Calculated properties

CdAs2 (I4122), (211) surface by DFT-r2SCAN (remark: perhaps lowered by a distortion) -> surface energy 0.52 J/m2
palladium(II) fluoride (I4/m) by DFT-HSE06 -> computed least direct gap 3.50 eV
Na4Lu3InP8S24 (R3) by r²SCAN+rVV10 -> net magnetic moment 0.00 μB/atom
ilmenite sodium bismuthate(V) (R-3) by DFT-r2SCAN -> shear modulus 32 GPa, Young's modulus 82 GPa
alpha-molybdic oxide (Pnma) by r²SCAN+rVV10 -> formation energy -2.05 eV/atom; vs measured: formation enthalpy = -745.6 kJ/mol (MoO3 type, 298 K)
tantalum(V) oxide (P2/m) by DFT-r2SCAN -> formation energy -3.06 eV/atom; vs measured: Ta2O5 (β): formation enthalpy = -489 kcal/mol (powder, 298.15 K, combustion bomb calorimetry)
magnesium tin telluride (Mg2SnTe4) (I-4), silver in an interstitial position (Ag_i) by r²SCAN+rVV10 -> volume that one added Ag atom takes up 29.9 Å³, change of the cell's net moment with one Ag atom added 0.00 μB
Mo16V16O87Se (R3m) by DFT-HSE06 -> computed band gap with spin-orbit coupling 0.89 eV